DFT results

crystal & symmetry & system & theory & remark & result \\
\hline
As$_2$Ba$_4$S & I$\bar{4}$2d & valence-band holes & r2SCAN with spin–orbit coupling & - & S (600 K, doping 1e+18 cm⁻³) 667 uV/K; S (600 K, doping 1e+19 cm⁻³) 468 uV/K; S (600 K, doping 1e+20 cm⁻³) 273 uV/K; S (600 K, doping 1e+21 cm⁻³) 88 uV/K \\
BaH$_2$O$_{10}$V$_2$Zn$_3$ & R$\bar{3}$m & valence-band holes & HSE06 with spin–orbit coupling & - & S (600 K, doping 1e+18 cm⁻³) 766 uV/K; S (600 K, doping 1e+19 cm⁻³) 568 uV/K; S (600 K, doping 1e+20 cm⁻³) 370 uV/K; S (600 K, doping 1e+21 cm⁻³) 178 uV/K \\
NbO$_6$ScSr$_2$ & C2/m & electron transport & r2SCAN with spin–orbit coupling & - & S (600 K, doping 1e+18 cm⁻³) -701 uV/K; S (600 K, doping 1e+19 cm⁻³) -504 uV/K; S (600 K, doping 1e+20 cm⁻³) -313 uV/K; S (600 K, doping 1e+21 cm⁻³) -147 uV/K \\
Bi2O2Se & I4/mmm & holes & HSE06 with spin–orbit coupling & - & S (600 K, doping 1e+18 cm⁻³) 706 uV/K; S (600 K, doping 1e+19 cm⁻³) 511 uV/K; S (600 K, doping 1e+20 cm⁻³) 316 uV/K; S (600 K, doping 1e+21 cm⁻³) 152 uV/K \\
SnGeSi2 & I-42d & holes & HSE06 with spin–orbit coupling & - & S (600 K, doping 1e+18 cm⁻³) 528 uV/K; S (600 K, doping 1e+19 cm⁻³) 334 uV/K; S (600 K, doping 1e+20 cm⁻³) 165 uV/K; S (600 K, doping 1e+21 cm⁻³) 62 uV/K \\
Ba$_2$S$_4$Ti & Pnma & electron transport & r2SCAN with spin–orbit coupling & - & S (600 K, doping 1e+18 cm⁻³) -652 uV/K; S (600 K, doping 1e+19 cm⁻³) -455 uV/K; S (600 K, doping 1e+20 cm⁻³) -266 uV/K; S (600 K, doping 1e+21 cm⁻³) -114 uV/K \\
Nb$_3$O$_{24}$P$_6$Rh & R3 & electron transport & HSE06 with spin–orbit coupling & The electrons are so heavy that they may hop rather than move in bands, which the calculation assumes & S (600 K, doping 1e+18 cm⁻³) -770 uV/K; S (600 K, doping 1e+19 cm⁻³) -571 uV/K; S (600 K, doping 1e+20 cm⁻³) -372 uV/K; S (600 K, doping 1e+21 cm⁻³) -172 uV/K \\
BaO$_3$Sn$_2$ & C2/c & valence-band holes & r2SCAN with spin–orbit coupling & - & S (600 K, doping 1e+18 cm⁻³) 628 uV/K; S (600 K, doping 1e+19 cm⁻³) 429 uV/K; S (600 K, doping 1e+20 cm⁻³) 234 uV/K; S (600 K, doping 1e+21 cm⁻³) 70 uV/K \\
NbO$_5$V & P4/nmm & electron transport & HSE06 with spin–orbit coupling & - & S (600 K, doping 1e+18 cm⁻³) -662 uV/K; S (600 K, doping 1e+19 cm⁻³) -464 uV/K; S (600 K, doping 1e+20 cm⁻³) -268 uV/K; S (600 K, doping 1e+21 cm⁻³) -87 uV/K \\
O$_2$Si & C222$_1$ & valence-band holes & r2SCAN with spin–orbit coupling & - & S (600 K, doping 1e+18 cm⁻³) 775 uV/K; S (600 K, doping 1e+19 cm⁻³) 576 uV/K; S (600 K, doping 1e+20 cm⁻³) 378 uV/K; S (600 K, doping 1e+21 cm⁻³) 188 uV/K \\
InSTe & P2$_1$/c & electron transport & HSE06 with spin–orbit coupling & - & S (600 K, doping 1e+18 cm⁻³) -227 uV/K; S (600 K, doping 1e+19 cm⁻³) -295 uV/K; S (600 K, doping 1e+20 cm⁻³) -130 uV/K \\
H$_3$MgNi$_2$ & Cmce & electron transport & r2SCAN with spin–orbit coupling & The undoped crystal's own electrons and holes change the coefficient by 10 μV/K or more up to 10²¹ per cm³ at 300 K, up to 10²¹ at 600 K and up to 10²¹ at 900 K, and the second set's often at heavier doping and lower temperature too. Those values, of which some even have their sign reversed, hang on the overlap, and on giving electrons and holes the same relaxation time. r2SCAN can close a real gap & S (600 K, doping 1e+18 cm⁻³) 2 uV/K; S (600 K, doping 1e+19 cm⁻³) 2 uV/K; S (600 K, doping 1e+20 cm⁻³) 2 uV/K; S (600 K, doping 1e+21 cm⁻³) 4 uV/K \\